Calculated properties

compound & symmetry & case & theory & remark & result & experiment \\
\hline
ScTiP & P4/nmm & - & HSE06 & doubtful: it includes the strain energy of another functional's geometry & enthalpy of formation -1.26 eV/atom & - \\
In$_{4}$Sn & P4/nbm & - & HSE06 & - & calculated band gap 0.00 eV & - \\
Zn$_{5}$SeTe$_{4}$ & I$\bar{4}$m2 & - & Stillinger-Weber (force field) & - & incompressibility 59 GPa & - \\
Y$_{2}$CuGa(110) surface & Fm$\bar{3}$m & 7.4 Å thick & LDA & - & calculated band gap 0.00 eV & - \\
TiNiSi$_{4}$ & C2/m & neutral Ni antisite on the Si site (NiSi) (next to 3 Si and 4 Ti), 36-atom supercell & r2SCAN & - & density of states within about 0.4 eV of the Fermi energy 0.365 states/eV per atom & - \\
rock salt strontium monosulfide(001) surface & - & 12.0 Å thick & PBEsol & - & calculated smallest direct gap 2.386 eV & bulk SrS (NaCl structure, Fm-3m): smallest direct gap 4.83 eV (2 K, at X) \\
MgHf$_{4}$N$_{5}$ & - & (001)-oriented film, approx. thickness: 9 Å, orientation: {100} (parent cubic basis) & optB86b-vdW & - & E$_{vac}$ − E$_{F}$ 2.20 eV & - \\
germanium(II) selenide(010) surface & Imm2 & 15.8 Å thick & r2SCAN+rVV10 & - & calculated band gap 0.75 eV & bulk GeSe (orthorhombic, Pnma): band gap 1.16 eV \\